Compound; System; Method; Remark; Quadrupole coupling eQVzz/h of ⁶⁹Ga [MHz]; Field-gradient asymmetry η; Net spin on the atom (in its Voronoi cell) [electrons]; Net s spin on the atom (in its PAW sphere) [electrons]; Net d spin on the atom (in its PAW sphere) [electrons]
wurtzite GaN; O_N–V_Ga pair, charge 0, spin 1, about Cs symmetry, nucleus: Ga with 4 N at 1.88 to 1.99 Å, 4.68 Å from the atom with the most spin; hybrid DFT (HSE06); the ground state is unsure; -24.4; 0.09; 0.001; -0.001; 0.002